Simulation summary

Task: estimate the PBE+D3(BJ) result for Sn_C^{0} (next to 3 Si and 1 Sn) in GeSi2C2Sn (P3m1) (24-atom cell).
Answer: D(E) averaged from about 0.4 eV below to about 0.4 eV above EF 0.113 states/eV per atom

Task: estimate the DFT-PBEsol result for MgZnSe2 (P6_3mc).
Answer: volume per atom 24.2 A^3/atom

Q: What does DFT (LDA) give for Sn_Ga in a sheet of GaTeCl (1 in 12)?
A: The M_tot per cell is 1 μ_B and the maximum atom-resolved spin moment is 0.128 μ_B.

Task: estimate the WC result for a (010) thin film of InGaN2 (about 12 Å thick (on the ordered crystal's own axes)).
Answer: calculated band gap 0.56 eV

Q: What does r2SCAN+D3(BJ) give for a freestanding sheet of WMo3S8 (Cm) (2 layers) (remark: doubtful)?
A: The EA is 4.27 eV.

Q: What does PET-OMat-S+D3(BJ) (machine-learned potential) give for Na6AsPS8 (P-4)?
A: The maximum phonon frequency at Γ (simulation cell) is 526.0 cm-1.

Task: estimate the DFT-PBEsol result for Al3InP4 (P-43m).
Answer: hole effective mass (harmonic mean over directions) 0.357 mₑ, arithmetic mean of the Voigt and Reuss shear moduli 41.52 GPa, Young's modulus (Voigt–Reuss–Hill average) 106.5 GPa, alloy formation enthalpy from the F-43m parent compounds AlP and InP 8.662 meV per atom, Poisson's ratio from the Hill-averaged bulk and shear moduli 0.282 and estimated Vickers hardness (empirical correlation) 6.270 GPa

Task: estimate the DFT-r2SCAN result for Al_Ge (next to 5 Ge, 3 Nb and 2 Ta) in Ta2NbGe6 (C222) (1 in 24).
Answer: D(E) averaged from about 0.4 eV below to about 0.4 eV above EF 0.316 states/eV per atom